First-principles data

DFT (r2SCAN) predicts that Sn3RaO4(21-30) surface (P-62c) has a γ_surf of 0.42 J m⁻².